We ran r2SCAN ΔSCF on r2SCAN+rVV10 geometries on a C atom (in C4H13AlN; bonded to 3 H and C) of the adsorbed product of the step O-H* + AlH3(NEtMe2) → O-AlH2(NEtMe2)* + H2 on α-Al2O3 (0001) (hydroxylated, bridging OH: 15.3 nm⁻²) (coverage 0.73 per nm²) (remark: its lab check passed, but had no case like this; the product may have lower forms) and found that its core-level C 1s binding energy (from the vacuum level of the adsorbate-free surface, calibrated to one measured line) is 289.48 eV.

We ran r2SCAN+rVV10//rev-vdW-DF2 on Ru(PhEt) adsorbed on Ru(10-15) precovered with 13.3 O per nm² (1.35 nm² cell, PhEt: ethylbenzene) (remark: the same calculation in rev-vdW-DF2 missed its lab check on clean surfaces; the search may have missed a lower arrangement of the layer) and found that its formation energy (against Ru(s), CH4(g) and H2(g)) is 7.26 eV.

We ran r2SCAN molecular dynamics on one impact of a neutral 25 eV Br atom on clean monoclinic HfO2(-111) surface (incident along the normal, on a line that passes 0.80 Å from O 1.2 Å below the top and 1.59 Å from Hf 1.2 Å below the top, slab at 0 K, depths below the host's highest atom, negative above it) (remark: one trajectory, not a mean) and found that its distance from the projectile to its nearest atom (at 46.7 fs) is 1.80 Å, its distance from the projectile to its nearest atom (at 58.6 fs) is 2.19 Å, its distance from the projectile to its nearest atom (at 123.7 fs) is 2.18 Å, its distance from the projectile to its nearest atom (at 192.7 fs) is 2.36 Å, its distance from the projectile to its nearest atom (at 279.2 fs) is 3.07 Å and its distance from the projectile to its nearest atom (at 362.5 fs) is 3.00 Å.

We ran RPBE//rev-vdW-DF2 on the reaction Hf(N(CH3)2)2(Cp)* → Hf(N(CH3)2)(Cp)* + N(CH3)2* on Hf/N-terminated HfN(100) (remark: this method puts whole depositions too far uphill) and found that its reaction energy (each species adsorbed separately) is -0.35 eV.

We ran RPBE on HCl on clean IrO2(110) (coverage 0.83 per nm², reacted: split into Cl (on Ir) and H (on O), 1 Cl-H bond opened) (remark: the thin slab distorts) and found that its shortest bond from adsorbate Cl to surface Ir is 2.33 Å.

We ran HSE06 on r2SCAN+rVV10 geometries on polar o-ZrO2 with 6.25% of the cations replaced by Er and 1.56% of the O sites left vacant as compensation ((001) film at -2% biaxial strain, one quasi-random Zr30Er2O63 cell, uniform polarization reversal through the tetragonal structure) (remark: 4f levels left out) and found that its calculated band gap (at the transition state) is 5.18 eV.

We ran r2SCAN+rVV10//rev-vdW-DF2 on the reaction AlH3(N(CH3)3)* → AlH2(N(CH3)3)* + H* on Al/Sc-terminated Al3Sc(111) precovered with 2.5 (MeCp) per nm² (2.03 nm² cell) (remark: the same calculation in rev-vdW-DF2 missed its lab check on clean surfaces' barriers; the surface itself rearranges; the layer rearranges into a higher form than its reference, and a lower one may exist; it may split as it lands; may include a further rebuilding of the surface) and found that its activation barrier from the adsorbed reactant is 0.23 eV.

We ran LAK on r2SCAN geometries on an O atom (neighbours Ga at 1.82 Å (which has 4 O), Ga at 2.04 Å (6 O), In at 2.17 Å (4 O); 4.14 Å from the defect) at an O vacancy holding one H (charge 0; as H on metal; the missing O was bonded to 2 In and 2 Zn; nearest metals Zn at 1.9 Å, In at 2.3 Å, In at 2.3 Å, Zn at 2.5 Å and Zn at 3.1 Å) in amorphous In-Ga-Zn oxide (In:Ga:Zn = 3:1:1) (remark: a learned potential made the glass; it may ionize in a larger cell; this form is never the stable one in HSE06) and found that its net s spin on the atom (in its PAW sphere) is 0.009 electrons and its net p spin on the atom (in its PAW sphere) is 0.058 electrons.